With PBE, we obtain for ordered Cd₀.₅Mg₀.₅ (No. 187) (on the lattice of CdZn) a B_0 of 76 GPa.
Calculations on ordered W₀.₅Mo₀.₅Al₅ (No. 149) with PET-OMAD-S (machine-learned potential) yield a c44 of 102.8 GPa.
With PET-OMat-S (machine-learned potential), we obtain for K₃Mo₂O₇I (No. 194) a c44 of 3.81 GPa, a Poisson's ratio (Hill) of 0.352, a polycrystalline longitudinal sound velocity of 3.078 km/s, a transverse acoustic velocity v_T in polycrystalline form of 1.472 km/s and an elastic Debye temperature θ_D of 179.1 K.
Calculations on Li₄VO₄ (No. 63) with PBE+U yield a mean atomic volume of 10.1 A^3/atom.